[HSE06@PBE] ferroelectric orthorhombic ZrO₂, (100) slab, 5.3 Å film: EA = 2.9 eV; vs expt.: ZrO2 (phase not stated): electron affinity 2.4 eV
[PW91] InGaPSb in R3m, No. 160, (112̄0) slab, 4.2 Å film: EA = 3.5 eV
[r²SCAN] InGaNAs in R3m, (11-20) surface, 5.4 Å film: EA = 4.5 eV
[PBE0@PBE] low quartz (SiO₂), (0001) slab, 7.3 Å film: EA = 3.8 eV; vs expt.: SiO2 (amorphous): electron affinity 0.9 eV (298 K)
[GGA-PBEsol] CdGeN₂ in P3m1, No. 156, (112̄0) slab, 6.6 Å film: EA = 4.9 eV
[GGA-PBE] YScO3 in P3m1, (11-20) surface, 3.5 Å film: EA = 1.9 eV
[LDA] h-GaTe, freestanding sheet, 4 layers: EA = 4.6 eV
[HSE] trigonal Te in P3121, (0001) surface, 6.0 Å film: EA = 4.7 eV; vs expt.: Te (P3121): electron affinity 4.6 eV
[GGA-PBEsol] InScO₃ in C2/m, No. 12, (100) slab, 11.5 Å film: EA = 4.2 eV
[optB86b-vdW] CaZn₂Sb₂ in P3̄m1, No. 164, (101̄1) slab, 13.8 Å film: EA = 3.8 eV
[PBE0@PBE] WSeS in C2/m, No. 12, freestanding sheet, 1 layer: EA = 2.9 eV
[HSE06@PBE] alpha-GeTe in R3m, (11-20) surface, 12.7 Å film: EA = 3.9 eV; vs expt.: GeTe (R3m): electron affinity 4.2 eV (2e+20 carriers per cm³, from Al-Al2O3-GeTe junction, tunnelling)
[r²SCAN] CsGeBr₂Cl in Cm, No. 8, (010) slab, 8.0 Å film: EA = 2.7 eV
[LDA] SnPtS₂Se₂ in C2/m, No. 12, freestanding sheet, 1 layer: EA = 5.0 eV
[GGA-PBE] Hf2ZrS4Te2, neutral Zr-on-Hf antisite in a sheet, 36-atom cell: EA = 5.0 eV
[GGA-PBE] Ge3Sn in R3m, (11-20) surface, 8.5 Å film, hydrogen-capped: EA = 3.9 eV
[BLYP+D3(BJ)] Ga₃As₂Sb in Imm2, No. 44, (010) slab, 12.3 Å film: EA = 3.5 eV
[GGA-PBE] MgHg₂S₂Se in P3m1, No. 156, (112̄0) slab, 6.3 Å film: EA = 4.2 eV
[GGA-PBEsol] 3R-CuInO₂, (112̄0) slab, 8.3 Å film: EA = 4.3 eV
[LDA] In4Se3S in C2/m, sheet, 1 layer (remark: doubtful): EA = 4.8 eV
[GGA-PBEsol] ScCu₂InO₄ in C2/m, No. 12, (010) slab, 8.1 Å film: EA = 3.6 eV
[r2SCAN+D3(BJ)-ATM] chalcopyrite CdGeAs₂, (110) slab, 8.4 Å film: EA = 4.4 eV
[revPBE] BN in P-6m2, sheet, 4 layers (remark: doubtful): EA = 1.4 eV; vs expt.: BN (cubic, F-43m): electron affinity -0.3 eV
[GGA-PBEsol] CdZnSSe in P3m1, (11-20) surface, 8.2 Å film: EA = 4.1 eV
[GGA-PBE] Ta₂O₅ in Pmmn, No. 59, (010) slab, 19.5 Å film: EA = 4.6 eV; vs expt.: Ta2O5 (phase not stated): electron affinity 3.2 eV
[SCAN] cubic K2PtBr6 in Fm-3m, (111) surface, 17.3 Å film: EA = 5.0 eV
[PBEsol+D3(BJ)] BaHgO2 in R-3m, (11-20) surface, 8.4 Å film: EA = 1.4 eV
[GGA-PBE] Cd2SnO4 in Pbam, (010) surface, 14.9 Å film: EA = 5.3 eV
[PBE0@PBE] PbBr₂ in P3̄m1, No. 164, freestanding sheet, 2 layers: EA = 3.7 eV
[SCAN] PbSnS₂ in R3̄m, No. 166, (112̄0) slab, 8.4 Å film: EA = 3.4 eV
[GGA-PBE] Si₃N₄, film, in (0001) orientation,, about 7 Å thick, with Sb for the outermost N: EA = 3.7 eV
[rVV10] In2SeS in P63mc, sheet, 3 layers (remark: doubtful): EA = 5.5 eV